2H-aluminum nitride, B incorporated on the Al sublattice paired with Y incorporated on the Al sublattice (B_Al–Y_Al), in its lowest form at each charge by HSE06 (remark: it may have changed its form; not checked against measurements) => formation energy at -2% (001) biaxial strain relative to the unstrained crystal, q = 0 296 meV